alpha-lead(II) oxide | HSE06+D3 | heat of formation -1.05 eV/atom [expt.: formation enthalpy = -219 kJ/mol, or -1.13 eV/atom (litharge, 298 K)]
trigonal NiAuSn2 (P-3m1, trigonal) | r2SCAN meta-GGA | total magnetic moment per atom 0.00 Bohr magnetons per atom
Y3MoO6 (R-3), (0001) surface | r²SCAN+U | H adsorption energy at an anion site -0.52 eV
tetragonal Ir4CuB3 (I4/mcm, tetragonal) | DFT (PBEsol) | ρ 16.65 g/cm3 | energy relative to competing phases 204 meV/atom | electronic density of states at the Fermi level N(E_F) 0.52 per eV per atom
tetragonal CsTi50 (I4/m, tetragonal) | DFT (PBEsol) | computed band-gap energy 0.00 eV
cubic ScHfOs2 (100) (Fm-3m, cubic) | r2SCAN meta-GGA | surface formation energy 2.88 J/m^2
rhombohedral Zr5N6 (10-17) (R-3m, rhombohedral) | r2SCAN meta-GGA | workfunction 2.59 eV
cubic lithium oxychloride (Li3OCl) (Pm-3m, cubic), (310) surface | r2SCAN meta-GGA | surface formation energy 0.67 J/m^2
orthorhombic Co2Fe2O3N (Cmm2, orthorhombic) | r2SCAN meta-GGA | total magnetic moment per atom 0.00 Bohr magnetons per atom
hexagonal Zr5Al3N (10-10) (P63/mcm, hexagonal) | the study of adsorption in BEEF-vdW (on RPBE's structures) | BEEF-vdW error estimate for E_ads(H) 0.08 eV
ScZr11N16 (Cm) | r2SCAN meta-GGA | V/N 13.6 Å^3/atom
elpasolite cesium sodium indium chloride | r²SCAN+rVV10 | heat of formation -2.05 eV/atom
MgSi2C2 (R-3m), (10-14) surface | r2SCAN meta-GGA | surface formation energy 1.81 J/m^2
Mg3WO6 (Ia-3), ion: Cu, by: interstitial, directions: 1 | a search for hops corrected in HSE06 (with a learned potential, which alone relaxed some or all structures) | HSE06 migration barrier of interstitial Cu along the lowest-energy path 0.63 eV
tetragonal NaCuAl2Te4 (I-4, tetragonal) | HSE06 hybrid DFT | computed band-gap energy 2.28 eV
triclinic Sr3SnNb8O24 (P-1, triclinic) | HSE06 hybrid DFT | computed band-gap energy (incl. SOC) 3.16 eV
trigonal In2Cr3Cl8 (P-3m1, trigonal) | r²SCAN+rVV10 | V/N 26.0 Å^3/atom
monoclinic KCa2Ta3O10 (P21/m, monoclinic) | r2SCAN meta-GGA | rigidity modulus 50 GPa | Young's modulus 127 GPa
hexagonal Ni3GaSb (10-12) (P-6m2, hexagonal), no spin | r2SCAN meta-GGA | surface formation energy 1.57 J/m^2
tetragonal Lu2Be2SiO7 (P-421m, tetragonal) | r2SCAN meta-GGA | ε_elec from r2SCAN 3.43
rhombohedral PdHf8Ge4Te8 (R-3m, rhombohedral) | r2SCAN meta-GGA | total magnetic moment per atom 0.00 Bohr magnetons per atom
rhombohedral InGaO2 (R-3m, rhombohedral) | r2SCAN meta-GGA | B_0 156 GPa
tetragonal Ba3Hf2O7 (I4/mmm, tetragonal) | HSE06 hybrid DFT | computed E_g (direct) 5.28 eV | computed band-gap energy (incl. SOC) 5.16 eV | ρ 7.72 g/cm3 | energy relative to competing phases -1 meV/atom
cubic Bi3Al5O12 (Ia-3d, cubic) | r2SCAN meta-GGA | V/N 11.5 Å^3/atom